At the PET-OMat-S (machine-learned potential) level, Al₅Cu₃ (space group #25) (ε_[001] = -1.5%, uniaxial) shows an energy relative to the unstrained cell of 0.953 meV/atom and a uniaxial stress, positive in tension of -1.549 GPa.